Computed values

ωB97X-D3(BJ) predicts that gaseous NbMe3 (name: trimethylniobium) has a minimum Nb–C distance between central atom and ligand of 2.152 Å, a longest Nb(center)–C(ligand) distance of 2.163 Å, a narrowest C–Nb–C angle of 116 deg and a maximum C-Nb-C angle of 125 deg.